Computed values

Compound	System	Method	Remark	Result
amorphous HfO2 with 6.7 OH per nm²	Cl atom (in Cl3Si; bonded to Si; one of 3 alike) of reacted SiCl4 (split into Cl3Si (on O) and Cl (on Hf)), coverage 0.84 per nm²	PBEsol ΔSCF on r2SCAN+rVV10 geometries	not checked against measurements; one small patch, and a learned potential made the glass; other products may be lower	Cl 2p3/2 binding energy shift relative to Cl bonded to Si in gas-phase SiCl$_{4}$ -1.69 eV
bare Co(0001)	Cl atom (in Cl2Si; bonded to Si) of reacted Si2Cl6 (split into Cl3Si2 (on Co) and 3 × Cl (on Co)), coverage 1.19 per nm²	PBEsol ΔSCF on r2SCAN+rVV10 geometries	not checked against measurements; other products may be lower	ΔE$_{B}$(Cl 2p3/2) relative to Si-bonded Cl in Si$_{2}$Cl$_{6}$ gas with the surface's pre-adsorption work function added -2.35 eV
β-Si$_{3}$N$_{4}$ (0001) with surface densities of 6.0 nm⁻² for NH$_{2}$ and 6.0 nm⁻² for NH	Cl atom (in Cl2HSi; bonded to Si; one of 2 alike) of the adsorbed product of the step N-H* + SiHCl3 → N-SiHCl2* + HCl, at a coverage of 0.67/nm²	r2SCAN ΔSCF on r2SCAN+rVV10 geometries	not checked against measurements; the product may have lower forms	Cl 2p3/2 binding energy shift relative to Cl bonded to Si in gas-phase SiHCl$_{3}$ -2.36 eV; Cl 2p3/2 CLS in the initial-state approximation, relative to Cl bonded to Si in isolated SiHCl$_{3}$ molecules -1.25 eV; Cl 2p3/2 final-state shift (screening part only) vs. Si-bonded Cl in SiHCl$_{3}$(g) -1.11 eV
α-cristobalite SiO2(101) with 4.9 single silanols per nm²	Cl atom (in Cl3HOW; bonded to W; one of 2 alike) of the adsorbed product of the step O-WCl4* + H2O → O-WCl3(OH)* + HCl (earlier: WCl5 binds at O-H and loses Cl as HCl), coverage 0.61 per nm²	PBEsol ΔSCF on r2SCAN+rVV10 geometries	not checked against measurements; the product may have lower forms	Cl 2p3/2 binding energy shift relative to Cl bonded to H in gas-phase HCl -2.59 eV
bare amorphous InGaZnO$_{4}$ substrate	Cl atom (bonded to 2 Zn of the surface) of reacted Cl2 (split into Cl (on Zn) and Cl (on O and Zn)), at a coverage of 0.86/nm²	r2SCAN ΔSCF on r2SCAN+rVV10 geometries	not checked against measurements; one small patch, and a learned potential made the glass; other products may be lower	Cl 2p3/2 core-level shift with respect to Cl bound to another Cl in gaseous Cl$_{2}$ -2.90 eV; Cl 2p3/2 core-level shift in the initial-state approximation (referenced to Cl bonded to Cl in gas-phase Cl$_{2}$) -0.97 eV; final-state contribution ΔE$_{final}$ to the Cl 2p3/2 BE shift from Cl bonded to a neighboring Cl in gaseous Cl$_{2}$ -1.93 eV
bare Ru(0001) slab	Cl atom (bonded to Si) of intact adsorbed Si(nPr)Cl3, at a coverage of 0.99/nm²	r2SCAN ΔSCF on r2SCAN+rVV10 geometries	not checked against measurements; at best metastable, as a reacted form is lower; the hole is probably overscreened in this small cell; a charge-transfer final state, so the main line may lie higher	core-level Cl 2p3/2 binding-energy shift (relative to Cl bonded to Si in gaseous Si(nPr)Cl3, after adding the adsorbate-free surface's work function) -0.42 eV; final-state (screening) part of the Cl 2p3/2 shift (relative to Cl bonded to Si in gaseous Si(nPr)Cl3, after adding the adsorbate-free surface's work function) -1.74 eV
bare Cu(111) slab	Cl atom (in Cl3Si; bonded to Si, and to Cu of the surface) of reacted SiCl4 (split into Cl3Si (on Cu) and Cl (on Cu)), at a coverage of 1.14/nm²	r2SCAN ΔSCF on r2SCAN+rVV10 geometries	not checked against measurements; other products may be lower	ΔE$_{B}$(Cl 2p3/2) relative to Si-bonded Cl in SiCl$_{4}$ gas with the surface's pre-adsorption work function added -2.89 eV; Cl 2p3/2 XPS shift due to initial-state effects, relative to Si-bound Cl in SiCl$_{4}$ vapor, after adding the work function of the surface without adsorbate -0.15 eV; final-state contribution to the Cl 2p3/2 core-level shift relative to Cl bonded to Si in gas-phase SiCl$_{4}$, with the work function of the adsorbate-free surface added -2.74 eV
bare alpha-Al$_{2}$O$_{3}$ (0001)	Cl atom (bonded to Zr, and to Al of the surface; Cl-Zr 2.58 Å, Cl-surface Al 2.29 Å) of intact adsorbed ZrCl4, at a coverage of 0.73/nm²	HSE06 ΔSCF on r2SCAN+rVV10 geometries	not checked against measurements	Cl 2p3/2 binding energy shift relative to Cl bonded to Zr in gas-phase ZrCl$_{4}$ -0.91 eV